Computed values

Formula & Symmetry & Case & Method & Remark & Energy of formation [eV/atom] \\
\hline
AlGa$_{4}$Sb$_{5}$ & R3m & - & PBE & doubtful: it includes the strain energy of another functional's geometry & -0.15 \\
Pb4SnSeTe4 & Imm2 & - & MS2 & doubtful: it includes the strain energy of another functional's geometry & -0.36 \\
TiCuAl2 & P4/mmm & - & PET-MAD-S 1.6 (machine-learned potential) & - & -0.36 \\
ZnGe$_{2}$SiTe$_{2}$ & R3m & atomically thin sheet, 1 ML & LDA & doubtful: it includes the strain energy of another functional's geometry & 0.12 \\